| Crystal | System | Functional | Shortest B–F distance [Å] | r(B-N) [Å] |
|---|---|---|---|---|
| gaseous BF3(py)⁺ | doublet, in loosely held pieces, cation of: trifluoro(pyridine)boron | ωB97X-D3(BJ) | 1.302 | 3.389 |